Computed values

formula; space group; case; method; remark; result
AlN(10-10) with all Al on-top sites singly occupied by NH2 and all N on-top sites by H; -; band of the Al-N stretch of NH2 bonded to Al (2 modes per cell) at the reacting site after the step N-H* + Hf(NMe2)4 → N-Hf(NMe2)3* + HNMe2, cell area 0.9 nm²; GGA-PBEsol; the product may have lower forms; average length of the stretching bonds 1.840 Å
loss of one Br atom from adsorbed BBr2 to the W(110) surface, leaving BBr* and Br*; -; -; rev-vdW-DF2; not checked against measurements; reaction energy relative to isolated adsorbed species, without coadsorbate interactions -1.15 eV
α-quartz silica; -; N on the O site next to interstitial Na, charge -1, spin 1/2, about C1 symmetry, nucleus: O with 2 Si at 1.60 to 1.66 Å, 1.66 Å from the atom with the most spin; r2SCAN on HSE06 geometries; this charge is never the stable one; "oxygen-17 quadrupole coupling constant (QCC) -5.15 MHz; atomic spin population (Voronoi partitioning) 0.031 electrons"
thermal ALD of CuAl on Al/Cu-terminated η2-CuAl(001) (axes b < c < a) from Cu(hfac)(cod), then Al(N(CH3)2)3, then H2; -; doses: 10 Pa for 2 s then 100 Pa for 10 s then 100 Pa for 10 s, with 5 s purges, cod: 1,5-cyclooctadiene, hfac: hexafluoroacetylacetonate; a mean-field microkinetic model on optB88-vdW//rev-vdW-DF2 (worse than guessing on published processes); "this model missed its lab check; the precursor already loosens a ligand as it lands; the model has no sink for the precursor's carbon, so any that stays limits growth; saturation is unsure, as dense layers rebuild the surface; no growth of CuAl, with solid Al2O3 favoured; that may be false, as this functional puts deposition too far uphill; the co-reactant alone keeps depositing its own metal; not yet steady"; "net Al atom uptake per ALD cycle at 400 °C 0.016 atoms/nm²; net Cu atom uptake per ALD cycle at 400 °C 0.011 atoms/nm²"
bare (111)-oriented copper surface; -; Ti atom (bonded to 4 O, and to Cu of the surface) of intact adsorbed Ti(OMe)4, surface coverage 1.14 nm⁻²; RPBE ΔSCF on r2SCAN+rVV10 geometries; "its lab check passed, but had no case like this; its calibration, in a metal, may not carry over; less sure for a transition metal in a compound"; Ti 2p3/2 core-level binding energy relative to EF (calibrated against one experimental peak) 456.10 eV
amorphous In-Ga-Zn-O (In:Ga:Zn = 1:4:1); -; "O atom (bonded to 1 In, 2 Ga and 1 Zn; 3.38 Å from the defect) at interstitial H (charge +1; as a hydroxyl; nearest metals Zn at 2.4 Å, Ga at 2.5 Å, Ga at 2.5 Å, In at 2.7 Å and In at 2.8 Å)"; r²SCAN; "not checked against measurements; a learned potential made the glass; without the cell's charged background, about 0.2 eV higher per unit of positive charge; with the core hole its sign may differ"; "initial-state O 1s core-level binding energy shift relative to the O average in the defect-free film 0.36 eV; initial-state O 1s core-level binding energy shift relative to the same atom in the defect-free structure 0.13 eV"
HfO2; Pca21; W on Hf's site, charge -1, spin 3/2, about C1 symmetry, nucleus: Hf with 7 O at 2.04 to 2.23 Å, 3.41 Å from the atom with the most spin; DD-PBE0 on HSE06 geometries; the electron may be partly the host's own; atomic spin population (Voronoi partitioning) 0.007 electrons
surface-fluorinated monoclinic ZrO2(-111) (F coverage: 18.0 atoms/nm²); -; "reaction Zr* + F* + NH3(g) → Zr(NH2)* + HF(g) at a top Zr atom (originally bonded to 6 F; already out on the surface, 6.4 Å from its lattice site), reconstructed surface, 1.33 nm² cell"; rev-vdW-DF2//r2SCAN+rVV10; "not checked against measurements; includes a rearrangement of the surface; the surface has many rebuilt forms, and lower ones may exist; the surface is metastable, as it has a lower form"; energy change on ligand uptake 1.17 eV
monoclinic zirconia; -; Al on the Zr site next to N on the O site, charge +3, spin 1/2, on the O site with 3 Zr at a mean 2.09 Å, about C1 symmetry, nucleus: Zr with 7 O at 2.07 to 2.31 Å, 3.23 Å from the atom with the most spin; r2SCAN on HSE06 geometries; "the isotropic part lacks core polarization; in a test radical the isotropic part was over 25% off the all-electron value"; ⁹¹Zr dipolar hyperfine term T (A∥ = a_iso + 2T) -3.27 MHz
α-alumina; R-3c; Hf on the Al site next to Mg on the Al site, charge -1, spin 1/2, about C3 symmetry, nucleus: Hf with 6 O at 2.05 to 2.14 Å, part of the defect and with the most spin; DD-PBE0 on HSE06 geometries; -; atomic spin population (Voronoi partitioning) 0.633 electrons
amorphous In-Zn mixed oxide with a molar In-to-Zn ratio of 5:1; -; "O atom (bonded to 2 In and 1 Zn; 3.17 Å from the defect) at interstitial H (charge -1; as a hydroxyl; nearest metals Zn at 2.5 Å, Zn at 2.7 Å, In at 2.8 Å, In at 2.8 Å and In at 2.9 Å)"; HSE06 on r2SCAN geometries; "such values missed their lab check; a learned potential made the glass; it may ionize in a larger cell; metals trap two of the electrons, and in HSE06 such forms are almost never as stable as charge +1"; ¹⁷O QCC (C_Q) 3.90 MHz
amorphous Ru70Ta30 with one Ru atom replaced by La; -; unweighted average over sites; r²SCAN; a learned potential made the glass; "La Bader charge 0.99 e; V_Bader(La) 17.6 Å3; magnetic moment on La 0 μ_B; nearest-neighbor distance of La 2.59 Å"